DFT results

At the PBEsol level, WOBrCl3 (P1) shows a calculated bandgap energy of 1.4 eV.
According to PET-MAD-S 1.6 (machine-learned potential), Pd2Au5AgHg (P-1) (P-1 order with 0% unlike pairs) has a ΔE vs. Cm order of -1.309 meV/atom.
According to r2SCAN, InAlPSb (P-4m2) has a conduction-band effective mass of 0.10 m₀.
According to PBEsol, copper bismuth oxide (CuBiO2) (P6_3/mmc) (remark: doubtful) has a low-frequency dielectric constant of 53.
At the PBEsol level, iron germanide (Fe13Ge3) (Pm-3m) shows a density of states within about 0.4 eV of the Fermi energy of 0.976 states/eV per atom, a spin polarisation near the Fermi level of -1.20 % and a maximum local spin moment of 2.478 μB.
At the r2SCAN level, tantalum arsenide (TaAs) (I4_1md) shows a lowest q = 0 optical phonon frequency ν_opt (minus sign if imaginary) of 124.0 cm^-1.
According to PBEsol, Hf2W intermetallic (C2/m) has a lowest q = 0 optical phonon frequency ν_opt (minus sign if imaginary) of 80.11 cm^-1.
According to MACE-MPA-0 (machine-learned potential), Ti2NbAl intermetallic (P4/mmm) (on the lattice of Ti2MoAl) has a compression modulus of 150 GPa.
According to PBEsol, HfSnSi2O8 (I-4m2) has a θD from the mean sound velocity of 604.7 K.
According to LDA, C6H9BF3NO (P2_1/c) (remark: doubtful: it includes the strain energy of another functional's geometry) has a ΔEf of -0.9 eV/atom.
At the PET-MAD-S 1.6 (machine-learned potential) level, LaCu3Al2 (P6/mmm) (remark: without LO-TO splitting) shows a top zone-centre optical mode of 317 cm^-1.
According to rev-vdW-DF2, Re2SSeTe2 (P3m1) has an atomic volume of 22 A^3/atom.
According to CHGNet 0.3.0 (machine-learned potential), Mg3S2Te (P-3m1) (-1% uniaxial strain along [11-20]) has an atomic volume of 21 A^3/atom.
According to r2SCAN+D3(BJ), CH7N7O4 (Pc) (+3.6% biaxial strain in the (001) plane) (remark: doubtful) has a conduction-band effective mass of 9.32 m₀.
According to PET-OMat-S (machine-learned potential), DyCoGa5 (P4/mmm) has an atomic volume of 17 A^3/atom.
According to MVS, α-cristobalite GeO2 has a hole effective mass (harmonic mean over directions) of 2.697 m₀.